DFT results

Crystal, Symmetry, Theory, Magnetic moment per atom [Bohr magnetons per atom]
Ni2TiSc2Si3, "Cmcm, No. 63", DFT-PBE, 0.1